Computed values

monoclinic ZrO2 in P21/c, Cl on O's site next to Hf on Zr's site, charge 0, spin 1/2, on the O site with 3 Zr at a mean 2.09 Å, about C1 symmetry, nucleus: Zr with 7 O at 2.06 to 2.30 Å, 3.3 Å from the atom with the most spin by DD-PBE0 on HSE06 geometries (remark: hardly checked against measurements for such a metal; much of the isotropic part may be the PAW potential's error; the isotropic part is numerically unsure by about 3 MHz; the orbital term is left out, and may be large; the isotropic part lacks core polarization) => ⁹¹Zr isotropic hyperfine coupling constant 4.41 MHz
HfZrO4 in Pc, Si on Hf's site next to Si on Hf's site, polar orthorhombic phase, Hf and Zr in alternate (001) planes, charge +1, spin 1/2, about C1 symmetry, nucleus: Zr with 7 O at 2.04 to 2.33 Å, 2.33 Å from the atom with the most spin by PBEsol on HSE06 geometries (remark: a lower, rearranged state exists; the isotropic part is numerically unsure by about 3 MHz; the isotropic part lacks core polarization) => ⁹¹Zr isotropic hyperfine coupling constant 5.38 MHz